Calculated properties

crystal	symmetry	system	theory	remark	result	experiment
GeBi4Te7	P-3m1	Ru substituting for Ge, 1 in 4	rVV10	-	calculated largest eigenvalue gap in the neighborhood of the Fermi level 0.275 eV; calculated HOMO-LUMO gap 0.275 eV	undoped GeBi4Te7 (P-3m1): band gap = 0.21 eV (electrical resistivity)
NaLiBeGeSe4	#82	-	MACE-MPA-0+D3(BJ) (machine-learned potential)	-	formation energy from the elements -0.79 eV/atom	-
Cs2BaCd2O4	C2/m	(010) surface, 4.0 Å film	PBEsol	-	CBM depth below vacuum 1.42 eV	-
Nb6CrGa2	#157	Cd-for-Ga substitution, substitution level 1/6	r2SCAN+SOC	doubtful: it includes the strain energy of another functional's geometry	substitution energy E_sub 2.16 eV	-
Ca6IrAg5	#12	Pd-for-Ag substitution (next to 8 Ca), substitution level 1/15	HISS	-	electronic density of states near the Fermi level (within about 0.4 eV) 0.403 states/eV per atom	-
SrBeAsH	#156	-	HSE06	-	a-axis lattice constant 3.989 angstrom; length of lattice vector c 4.711 angstrom; density ρ 4.413 g/cm^3; mean distance to the closest neighbouring atom 1.912 angstrom; minimum distance between any two atoms 1.462 angstrom	-
V4Al5	#139	Mn-for-vanadium substitution, substitution level 1/12	PET-OMat-S (machine-learned potential)	-	substitution energy E_sub 0.23 eV	-
TiCo	#63	(001) facet, d_slab = 4.0 Å	HSE12	-	workfunction 4.03 eV	-
AuInTe2	-	neutral Au vacancy in a sheet, 32-atom cell	HSE06	-	E_vac − E_VBM 5.76 eV	-
RhPd3As8	#148	(0001) facet, d_slab = 6.9 Å	PBEsol	doubtful: the cells may differ in a second way, such as a distortion that only some of them made, so their differences needn't come from the stated change	electronic density of states near the Fermi level (within about 0.2 eV) 0.510 states/eV per atom	-
epsilon-Fe5Al8	-	Ag-for-Fe substitution (13-fold site), substitution level 1/10	PBEsol	-	electronic density of states near the Fermi level (within about 0.4 eV) 0.559 states/eV per atom; spin polarization P close to the Fermi level -43.14 %; total spin magnetic moment of the cell 11.47 Bohr magnetons; largest atomic spin magnetic moment 1.824 Bohr magnetons	-
Y4O	#221	Cl-for-O substitution, substitution level 1/8	r2SCAN+D3(BJ)	-	electronic density of states near the Fermi level (within about 0.4 eV) 1.156 states/eV per atom	-
Mg3ScRu2Ir2Zn4	#8	-	SOGGA	-	electronic density of states near the Fermi level (within about 0.4 eV) 0.534 states/eV per atom	-
Ga4AlAs2Sb3	#8	neutral missing Ga atom (next to 2 As and 2 Sb), 30-atom cell, chemical potentials of the pure elements	MACE-MPA-0 (machine-learned potential)	-	ΔEf 1.59 eV	-
Ag2Ti2HfS6	P-31m	-	r2SCAN	-	electronic density of states near the Fermi level (within about 0.4 eV) 0.567 states/eV per atom	-
SrNiSi2	-	(11-20) film, around 10 Å in thickness, indices relative to the ordered structure's axes, outermost Ni exchanged for Pd	PBEsol	-	mean distance to the closest neighbouring atom 2.520 angstrom; distance between the outermost atomic planes 8.366 angstrom; nearest-neighbour distance from a substitution site to the rest of the slab 2.368 angstrom	-
YScO4	#8	-	r2SCAN	-	median of the energy distribution of optical transitions 8.899 eV	-
LaYPt2	#38	(010) facet, d_slab = 3.8 Å	PBEsol	-	workfunction 2.65 eV	-
Au4Cu2ZrPbTe8	#38	-	SevenNet-0 (machine-learned potential)	-	ω_max(Γ) of the simulation cell 173.8 cm-1; excess enthalpy over a mechanical mixture of I-42m Au2CuPbTe4 and I-42m Au2CuZrTe4 3.084 meV atom⁻¹	-
TiNi2Al5	#139	-	LDA	-	electronic density of states near the Fermi level (within about 0.4 eV) 0.338 states/eV per atom	-
HMnCl3	#2	sheet, 1L	HSE06	not the ground state	largest atomic spin magnetic moment 4.590 Bohr magnetons	-
B2 PtAl	#221	(110) facet, d_slab = 10.8 Å	r2SCAN	-	workfunction 4.85 eV	-
In5PAs3Sb	#44	(010) facet, d_slab = 8.7 Å	PBEsol	-	E_vac − E_VBM 4.72 eV	-
IrPt3	P4/nmm	-	HSE06	-	calculated band gap Eg 0.00 eV	-
CaIr2O6	#162	-	MACE-MPA-0 (machine-learned potential)	-	GH 31.22 GPa; Hill-averaged Young's modulus 83.91 GPa; elastic modulus C11 167.1 GPa; elastic modulus C12 97.86 GPa; elastic modulus C13 59.77 GPa; elastic modulus C33 94.29 GPa	-
Cs4Bi2O5	#8	-	LAK	-	formation energy from the elements -1.51 eV/atom	-
LaYN2	#123	-	TPSSh	-	calculated band gap Eg 0.24 eV	-
Pd3Te2	#155	(0001) facet, d_slab = 7.9 Å	SG4	-	electronic density of states near the Fermi level (within about 0.2 eV) 0.937 states/eV per atom	-
Sr2CuP2O8	#12	-	PBEsol	not the ground state	calculated largest eigenvalue gap in the neighborhood of the Fermi level 2.529 eV; calculated HOMO-LUMO gap 0.399 eV	-
YNi4Ga2Al	#166	(11-20) facet, d_slab = 6.0 Å	PET-OMat-S (machine-learned potential)	-	surface energy σ 1.46 J m-2	-
Ta8Zn	#139	-	PBEsol	without LO-TO splitting	highest phonon wavenumber at q = 0 (without LO–TO splitting) 181 cm-1	-
NbPd6Sn	#123	neutral missing Pd atom (next to 2 Nb, 8 Pd and 2 Sn), 32-atom cell, chemical potentials of the pure elements	PBEsol	-	ΔEf 1.91 eV	-